LiPdIn$_{2}$ intermetallic (space group Fm-3m, #225); PBE; formation enthalpy: -0.45 eV per atom
aluminum orthoniobate (AlNbO$_{4}$) (space group Cmmm, #65), +0.8% biaxial strain in the (010) plane; MACE-MPA-0 (machine-learned potential); elastic strain energy: 2.013 meV per atom; half-trace of the in-plane stress tensor (compression negative): 3.721 GPa
zirconium titanium silicide (ZrTi$_{3}$Si$_{8}$) (space group Pmm2, #25); RPBE; formation enthalpy: -0.55 eV per atom
TiVCN (space group P4/mmm, #123), on the lattice of TiNbCN; PET-MAD-S 1.6 (machine-learned potential); lowest optical-branch frequency at the BZ center (negative for an imaginary mode): 127.7 cm-1
wurtzite copper monoiodide; PBE; formation enthalpy: -0.26 eV per atom; vs experimental value: CuI (cubic, F-43m): formation enthalpy -68 kJ/mol, or -0.352 eV/atom (298 K)
SiSnGe$_{2}$O$_{8}$ (space group Cmmm, #65); PBE; cell volume per atom: 10.1 A^3/atom
Hf2ZrWN4 (space group P2/m); PBEsol; ⟨d⟩ from the W site to its 6 NNs: 2.242 Å
tungsten molybdenum oxide (WMoO$_{6}$) (space group Cmm2, #35); PBEsol (remark: doubtful); effective mass of electrons: 0.39 m_e